Calculated properties

orthorhombic SrCaZnSbP (space group Cmc2_1) by r2SCAN + spin-orbit coupling (remark: The undoped crystal's own electrons and holes change the coefficient by 10 μV/K or more up to 10¹⁸ per cm³ at 600 K and up to 10¹⁹ at 900 K, and the second set's often at heavier doping and lower temperature too. Those values hang on the gap, and on giving electrons and holes the same relaxation time. r2SCAN usually makes a gap too narrow. HSE06 gives these bands a gap of 0.61 eV) => S_c (undoped, 300 K) -154 μV K⁻¹, S_c (undoped, 600 K) -132 μV K⁻¹, S_c (undoped, 900 K) -128 μV K⁻¹
rhombohedral GeSe (space group R-3m) by HSE06 + spin-orbit coupling => undoped a-axis Seebeck coefficient at room temperature -282 μV K⁻¹, undoped a-axis Seebeck coefficient at 600 K -155 μV K⁻¹, undoped a-axis Seebeck coefficient at 900 K -114 μV K⁻¹, S_c (undoped, 300 K) 17 μV K⁻¹, S_c (undoped, 600 K) -12 μV K⁻¹, S_c (undoped, 900 K) -22 μV K⁻¹
hexagonal BaCdGe (space group P6_3/mmc) by HSE06 + spin-orbit coupling => S (undoped, 300 K) -10 μV K⁻¹, S (undoped, 600 K) 1 μV K⁻¹, S (undoped, 900 K) 7 μV K⁻¹
tetragonal SiTe2 (space group I-42d) by r2SCAN + spin-orbit coupling (remark: The undoped crystal's own electrons and holes change the coefficient by 10 μV/K or more up to 10¹⁸ per cm³ at 900 K, and the second set's often at heavier doping and lower temperature too. Those values hang on the gap, and on giving electrons and holes the same relaxation time. r2SCAN usually makes a gap too narrow. HSE06 gives these bands a gap of 1.35 eV) => undoped a-axis Seebeck coefficient at 600 K -100 μV K⁻¹, undoped a-axis Seebeck coefficient at 900 K -80 μV K⁻¹, S_c (undoped, 600 K) -93 μV K⁻¹, S_c (undoped, 900 K) -191 μV K⁻¹